Computed values

formula; space group; functional; net magnetic moment [μB per atom]
Ca2Ge3; P4/mbm, tetragonal; DFT (r2SCAN); 0.00